First-principles data

Crystal	Case	Functional	Remark	Desorption energy of the gaseous product [eV]
H-Si(110) surface with each top Si atom singly terminated	etch step (*Si)(*SiH)2SiH + HBr(g) → (*Si)(*SiH)2SiBr + H2(g) (HBr replacing H), 1.25 nm² surface cell	HSE06-D3(BJ)//r2SCAN+rVV10 with a ωB97M-V cluster correction	not checked against measurements; includes a rearrangement after desorption	-0.72
bare α-quartz SiO2(0001), closed by siloxane bridges	etch step (*O)4Si + HF(g) + HF(g) → (*O)3SiF + *OH + HF(g) (HF breaking the Si-O back bond, with a second HF as the proton's relay), 1.44 nm² surface cell	HSE06-D3(BJ)//r2SCAN+rVV10 with a ωB97M-V cluster correction	not checked against measurements; includes a rearrangement after desorption	-0.32
clean (10-10) facet of GaN	etch step (*N)2(*NCl)GaCl → the surface without it + GaCl(g) (GaCl leaving; once the site has reacted with 1 Cl2), 0.99 nm² surface cell	rev-vdW-DF2//r2SCAN+rVV10	not checked against measurements; the product is barely a minimum	2.57
β-Si3N4(0001) bearing 6.0 NH2 groups and 6.0 NH groups per nm²	reaction N-H* + Ta(NMe2)5 → N-Ta(NMe2)4* + HNMe2 (first ligand exchange), 1.50 nm² surface cell	RPBE//r2SCAN+rVV10	not checked against measurements; includes a rearrangement after desorption	-1.89
monoclinic HfO2(-111) with hydroxyl coverages of 2.3 OH/nm² (terminal) and 2.3 OH/nm² (bridging)	reaction O-H* + Ir(acac)3 → O-Ir(acac)2* + Hacac (first ligand exchange), 1.31 nm² surface cell	HSE06-D3(BJ)//r2SCAN+rVV10	not checked against measurements	1.92